Calculated properties

| Compound | System | Theory | Remark | ¹⁷O NMR quadrupolar coupling parameter C_Q [MHz] |
|---|---|---|---|---|
| amorphous In-Zn oxide (In:Zn = 1:3) | O atom (bonded to 2 In and 2 Zn; 2.71 Å from the defect) at an O vacancy holding two H (charge 0; as two H on metals; the missing O was bonded to 2 In and 2 Zn; nearest metals Zn at 1.9 Å, Zn at 2.3 Å, In at 2.4 Å, In at 2.6 Å and Zn at 2.7 Å) | LAK on r2SCAN geometries | such values missed their lab check; a learned potential made the glass; includes a lasting rearrangement of the glass | -3.33 |